Compound, System, Functional, Remark, Result
interface between a-Al0.9Sm0.1O1.5 and GaN, -, r2SCAN with hybrid band edges, a learned potential made the glass; this method failed a lab check: barrier for electrons; 4f levels left out, electron barrier 2.474 eV
AlxGa1−xSb (x = 0.0625)/InAs1−xSbx (x = 0.0625) heterojunction grown on GaSb(001), -, HSE06 + spin-orbit coupling, -, electron barrier from the first layer into the second -0.908 eV; hole barrier from the first layer into the second 0.477 eV; calculated first layer's gap 0.640 eV; calculated second layer's gap 0.208 eV
Ni3Re on amorphous Al2O3, -, r²SCAN, a learned potential made the glass; this method failed a lab check: effective work function on HfO₂, effective work function 4.492 eV
RhGe/4H-SiC(0001) Schottky junction, -, r²SCAN, -, interface energy 1.40 J/m²
"Si_(Ga,In) at the TiN(001)/In0.5Ga0.5As(001) interface", 1.44×10¹⁴ per cm², HSE, a nearly equal site gives another shift; an idealized interface; the same calculation in r2SCAN failed its lab check on Si and Ge, "energy relative to the main interface site (in place of In, in the interior of In0.5Ga0.5As) 0.47 eV; energy relative to the main interface site (in place of In, in the fourth atomic layer of In0.5Ga0.5As) 0.03 eV; energy relative to the main interface site (in place of Ga, in the second atomic layer of In0.5Ga0.5As) 0.00 eV"
zircon-type HfSiO4(110)/orthorhombic Ba3P4(100) interface, -, r2SCAN+rVV10, -, shortest distance across 2.56 Å
defect chalcopyrite ZnAl2Se4(100) covered by tetragonal NbPd3(001), -, r2SCAN+rVV10 with HSE06 band edges, this method failed a lab check: a barrier's change between two metals on one substrate, electron barrier 1.45 eV; hole barrier 1.78 eV
TiSb/β-Ga2O3(001) Schottky junction, -, r2SCAN with HSE06 band edges, this method failed its lab check, electron barrier -0.03 eV; hole barrier 4.21 eV
Ti(0001) on SrO(001) (rock salt structure), -, r2SCAN+rVV10, this method failed a lab check: a work of adhesion's change between two substrates, work of separation 1.63 J/m²; work of adhesion (at most twice the metal's surface energy) 1.63 J/m²; contact angle 109 degrees
Pbca HfO2(010) on Fm-3m TaC(100), -, r2SCAN+rVV10, an idealized interface; this method failed its lab check, inverse interface capacitance with frozen ions -0.3 m²/F; added equivalent oxide thickness with frozen ions -0.1 Å
1L PtSe2 supported on ZrSiSe, -, r2SCAN+rVV10, -, unrelaxed work of separation 0.283 J/m²; spacing 3.346 Å; work function of the contact 4.903 eV; change of vacuum level on adding the sheet 0.155 eV
LaZn on 6H-SiC(000-1), -, r²SCAN, -, interface energy 1.52 J/m²
Au(111) on Y2Si2O7(110) (thortveitite structure), -, r2SCAN+rVV10, -, spacing 2.42 Å
interface between a-Hf0.8Ca0.2O1.8 and 4H-SiC, -, r2SCAN with hybrid band edges, a learned potential made the glass; this method failed a lab check: barrier for electrons, electron barrier 0.711 eV
cubic Ge(100)/tetragonal AgIn5Se8(001) interface, -, r2SCAN+rVV10, -, work of separation 0.66 J/m²; shortest distance across 2.36 Å; interface dipole -0.81 eV
Al0.875Ga0.125As/Ge0.875Sn0.125 on Ge(110), -, HSE06 + spin-orbit coupling, this method failed a lab check: barrier for electrons, electron barrier from the first layer into the second -0.259 eV
Tb on AlN(000-1), -, r2SCAN with HSE06 band edges, this method failed its lab check; 4f levels left out, electron barrier 2.22 eV; hole barrier 3.38 eV
Hf2Si on ZnSe(001), -, r2SCAN with HSE06 band edges, this method failed its lab check, electron barrier 0.66 eV; hole barrier 1.63 eV
Na(110) on an Al-terminated Ti2AlN(0001) (211 MAX type) substrate, -, r2SCAN+rVV10, -, work of separation 0.87 J/m²; work of adhesion (at most twice the metal's surface energy) 0.53 J/m²; contact angle 0 degrees; spacing 2.75 Å
Pm-3m ZrIr3(110) on Pnma GdScO3(100), -, r2SCAN+rVV10, -, shortest distance across 2.05 Å; interface dipole 0.42 eV
WIr3/Ge(111) Schottky junction, -, r2SCAN with HSE06 band edges, this method failed its lab check, electron barrier 0.78 eV; hole barrier -0.13 eV
orthorhombic Na3AgO2(001)/tetragonal BaSrTi2O6(110) [perovskite (100)] interface, -, r2SCAN+rVV10, -, work of separation 1.93 J/m²; shortest distance across 2.01 Å; interface dipole -4.28 eV
chalcopyrite MgGeP2(100)/cubic ZnS(110), -, r2SCAN+rVV10 with HSE06 band edges, -, valence offset (film less substrate) 0.91 eV; conduction offset (film less substrate) -0.41 eV
"crystalline Ta3Ni/a-Al2O3 interface, with 4.5 interfacial O atoms per nm²", -, r²SCAN, a learned potential made the glass, work function of the parted electrode 4.789 eV; unrelaxed work of separation 2.838 J/m²